First-principles data

compound; symmetry; theory; enthalpy of mixing ΔH_mix from the I-4m2 end members GeSc2Se2Te2 and GeSb2Se2Te2 [meV/atom]
GeScSbSe2Te2; #22; PET-OMat-S (machine-learned potential); -1.105